Formula; Space group; Functional; Result
tetragonal ordered Mg0.25Hg0.5Zn0.25Te; #82; r2SCAN+rVV10; "density 6.38 g/cm³; energy above competing phases 13 meV/atom; cohesive energy 2.33 eV/atom"
tetragonal Zr4Ru; #87; r²SCAN; "density 7.46 g/cm³; energy above competing phases 22 meV/atom; cohesive energy 6.07 eV/atom; states at Fermi level 1.11 per eV per atom"
monoclinic Ca2AgTaO6; #11; r²SCAN; "density 5.99 g/cm³; energy above competing phases 62 meV/atom; cohesive energy 5.68 eV/atom"
Sr3MgTa2O9; P-3m1; r2SCAN+rVV10; "density 6.90 g/cm³; energy above competing phases 11 meV/atom; cohesive energy 6.70 eV/atom"